Simulation summary

compound & symmetry & case & functional & result \\
\hline
Ni6NbTa & No. 25 & +0.75% biaxial strain parallel to (100) & DFT-PBE & longest Ta bond length in the first coordination shell 2.658 Å; ε_⊥ (normal to the (100) plane) -0.574 % \\
NbTaP2 & No. 44 & -2% biaxial strain parallel to (001) & DFT-PBE & longest Ta bond length in the first coordination shell 2.528 Å; ε_⊥ (normal to the (001) plane) 2.036 % \\